DFT results

compound	case	theory	remark	NQCC C_Q for ¹⁷O [MHz]
InGaZnO4 quenched into the amorphous state at 270 K ps⁻¹	O atom (bonded to 1 In, 1 Ga and 1 Zn; 3.11 Å from the defect) at interstitial H (charge -1; as H on metal; nearest metals Ga at 1.6 Å, Ga at 2.0 Å, In at 2.6 Å, Zn at 3.5 Å and Zn at 3.5 Å)	LAK on r2SCAN geometries	such values missed their lab check; a learned potential made the glass; usually not the lowest form at this charge	4.31